First-principles data

| crystal | symmetry | case | theory | remark | result |
|---|---|---|---|---|---|
| m-HfO2 | - | Sn–Nb defect pair (SnHf–NbHf), charge 0, spin 1/2, about C1 symmetry, nucleus: O with 1 Nb at 1.98 Å, 1 Hf at 2.09 Å and 1 Sn at 2.12 Å, 1.98 Å from the atom with the most spin | r2SCAN on HSE06 geometries | the sign means little, as η is near 1 | ¹⁷O NQCC -1.32 MHz |
| alpha-Al2O3 | R-3c | Tc on Al's site, charge +3, spin 1/2, about C1 symmetry, nucleus: O with 1 Tc at 1.84 Å and 3 Al at 1.93 to 2.16 Å, 1.84 Å from the atom with the most spin | r2SCAN on HSE06 geometries | - | ¹⁷O NQCC -2.71 MHz; spin-up minus spin-down electron count in the atom's Voronoi cell 0.070 electrons |